First-principles data

| formula | symmetry | method | result |
|---|---|---|---|
| delafossite CuInO₂ | - | an optimally tuned hybrid (PBE-based, with a spin-orbit correction) | computed difference between the minimum direct gap and the fundamental gap with the optimally tuned hybrid functional 0.94 eV |
| α-LiMgN | F-43m, no. 216 | an optimally tuned hybrid (PBE-based) | computed difference between the minimum direct gap and the fundamental gap with the optimally tuned hybrid functional 0.11 eV; tuned SR EXX fraction 25.2 %; position variance ⟨r²⟩ − ⟨r⟩² of the tuning Wannier function 1.48 Å² |
| delafossite CuAlO₂ | R-3m, no. 166 | an optimally tuned hybrid (PBE-based, with a spin-orbit correction) | computed difference between the minimum direct gap and the fundamental gap with the optimally tuned hybrid functional 0.46 eV |
| tetragonal lead zirconium titanium oxide Pb₂ZrTiO₆ | I4mm, no. 107 | an optimally tuned hybrid (PBE-based, with a spin-orbit correction) | computed difference between the minimum direct gap and the fundamental gap with the optimally tuned hybrid functional 0.46 eV |
| orthorhombic cesium lead iodide CsPbI₃ | Cmcm, no. 63 | an optimally tuned hybrid (PBE-based, with a spin-orbit correction) | computed difference between the minimum direct gap and the fundamental gap with the optimally tuned hybrid functional 0.05 eV |
| orthorhombic potassium tungsten selenide K₂WSe₄ | Pnma, no. 62 | an optimally tuned hybrid (PBE-based, with a spin-orbit correction) | computed difference between the minimum direct gap and the fundamental gap with the optimally tuned hybrid functional 0.00 eV |
| monoclinic TlGeBrF₂ | P2₁/m, no. 11 | an optimally tuned hybrid (PBE-based, with a spin-orbit correction) | computed difference between the minimum direct gap and the fundamental gap with the optimally tuned hybrid functional 0.13 eV |
| sanbornite (BaSi₂O₅) | - | an optimally tuned hybrid (PBE-based, with a spin-orbit correction) | computed difference between the minimum direct gap and the fundamental gap with the optimally tuned hybrid functional 0.17 eV |
| orthorhombic LuAlGeO₅ | Pbam, no. 55 | an optimally tuned hybrid (PBE-based, with a spin-orbit correction) | computed difference between the minimum direct gap and the fundamental gap with the optimally tuned hybrid functional 0.05 eV |
| monoclinic Cs₂Br₃Cl₃ | P2₁/m, no. 11 | an optimally tuned hybrid (PBE-based, with a spin-orbit correction) | computed difference between the minimum direct gap and the fundamental gap with the optimally tuned hybrid functional 0.02 eV |
| cubic calcium lead fluoride CaPbF₄ | Fd-3m, no. 227 | an optimally tuned hybrid (PBE-based, with a spin-orbit correction) | computed difference between the minimum direct gap and the fundamental gap with the optimally tuned hybrid functional 0.02 eV |
| SrTeO3 | P1 | an optimally tuned hybrid (PBE-based, with a spin-orbit correction) | computed difference between the minimum direct gap and the fundamental gap with the optimally tuned hybrid functional 0.08 eV |
| monoclinic bismuth tantalum oxide BiTaO₄ | C2/c, no. 15 | an optimally tuned hybrid (PBE-based, with a spin-orbit correction) | computed difference between the minimum direct gap and the fundamental gap with the optimally tuned hybrid functional 0.21 eV |
| tetragonal ZnGeN₂ | I-42d, no. 122 | an optimally tuned hybrid (PBE-based, with a spin-orbit correction) | computed difference between the minimum direct gap and the fundamental gap with the optimally tuned hybrid functional 0.00 eV |
| orthorhombic Li₂SbAs | P2₁2₁2₁, no. 19 | an optimally tuned hybrid (PBE-based, with a spin-orbit correction) | computed difference between the minimum direct gap and the fundamental gap with the optimally tuned hybrid functional 0.07 eV |
| LiBiOI2 | P4/nmm | an optimally tuned hybrid (PBE-based, with a spin-orbit correction) | computed difference between the minimum direct gap and the fundamental gap with the optimally tuned hybrid functional 0.00 eV |
| KBi(CO3)2 | C2/c | an optimally tuned hybrid (PBE-based, with a spin-orbit correction) | computed difference between the minimum direct gap and the fundamental gap with the optimally tuned hybrid functional 0.02 eV |
| orthorhombic mercury zinc sulfide HgZnS₂ | Pmc2₁, no. 26 | an optimally tuned hybrid (PBE-based, with a spin-orbit correction) | computed difference between the minimum direct gap and the fundamental gap with the optimally tuned hybrid functional 0.00 eV |
| triclinic Si₁₂O₂₃ | P1, no. 1 | an optimally tuned hybrid (PBE-based) | computed difference between the minimum direct gap and the fundamental gap with the optimally tuned hybrid functional 0.00 eV; tuned SR EXX fraction 51.8 %; position variance ⟨r²⟩ − ⟨r⟩² of the tuning Wannier function 2.33 Å² |
| rhombohedral potassium gold arsenide K₃Au₃As₂ | R-3m, no. 166 | an optimally tuned hybrid (PBE-based, with a spin-orbit correction) | computed difference between the minimum direct gap and the fundamental gap with the optimally tuned hybrid functional 0.00 eV |
| rhombohedral LaGaO₃ | - | an optimally tuned hybrid (PBE-based, with a spin-orbit correction) | computed difference between the minimum direct gap and the fundamental gap with the optimally tuned hybrid functional 0.11 eV |
| orthorhombic ThTeO₅ | Immm, no. 71 | an optimally tuned hybrid (PBE-based, with a spin-orbit correction) | computed difference between the minimum direct gap and the fundamental gap with the optimally tuned hybrid functional 0.25 eV |
| hexagonal sodium tin nitride NaSnN | P6₃mc, no. 186 | an optimally tuned hybrid (PBE-based, with a spin-orbit correction) | computed difference between the minimum direct gap and the fundamental gap with the optimally tuned hybrid functional 0.29 eV |
| tetragonal strontium lead selenide Sr₂PbSe₃ | I4/mmm, no. 139 | an optimally tuned hybrid (PBE-based, with a spin-orbit correction) | computed difference between the minimum direct gap and the fundamental gap with the optimally tuned hybrid functional 0.00 eV |